GaSb [F-43m], in tension along [100], other stresses relaxed
functional: DFT-r2SCAN
elastic strain energy per atom under a tensile strain of 1%: 0.6 meV atom⁻¹
elastic strain energy per atom under a tensile strain of 2.5%: 3.6 meV atom⁻¹
elastic strain energy per atom under a tensile strain of 5%: 14.6 meV atom⁻¹
elastic strain energy per atom under a tensile strain of 7.5%: 33.0 meV atom⁻¹
elastic strain energy per atom under a tensile strain of 10%: 58.5 meV atom⁻¹
elastic strain energy per atom under a tensile strain of 12.5%: 90.7 meV atom⁻¹

Cu (copper) [Fm-3m], ordered Sc-for-Cu substitution (1 per 16 Cu sites), neutral Cu15Sc cell of space group Im-3m, uniaxial tension along [110], other stress components relaxed
functional: DFT-r2SCAN
elastic strain energy per atom under a tensile strain of 1%: 0.5 meV atom⁻¹
elastic strain energy per atom under a tensile strain of 2.5%: 2.6 meV atom⁻¹
elastic strain energy per atom under a tensile strain of 3.8%: 5.3 meV atom⁻¹
elastic strain energy per atom under a tensile strain of 4.4%: 6.9 meV atom⁻¹
elastic strain energy per atom under a tensile strain of 5%: 8.6 meV atom⁻¹
elastic strain energy per atom under a tensile strain of 6.2%: 12.1 meV atom⁻¹

Si3N4 [P31c], α-Si3N4-type structure, in shear on (0001) along [11-20], other stresses relaxed
functional: DFT-r2SCAN
remark: the indices depend on the axes' setting, which may be turned 180° about c from the usual one
elastic strain energy per atom at a shear strain of 38.5%: 688.8 meV atom⁻¹

ZnTe (zinc telluride) [F-43m], fully relaxed (111)[1-10] shear deformation
functional: DFT-r2SCAN
elastic strain energy per atom at a shear strain of 21%: 71.2 meV atom⁻¹
elastic strain energy per atom at a shear strain of 24.5%: 93.9 meV atom⁻¹
elastic strain energy per atom at a shear strain of 28%: 118.4 meV atom⁻¹
elastic strain energy per atom at a shear strain of 31.5%: 144.3 meV atom⁻¹
elastic strain energy per atom at a shear strain of 35%: 171.2 meV atom⁻¹
elastic strain energy per atom at a shear strain of 38.5%: 198.6 meV atom⁻¹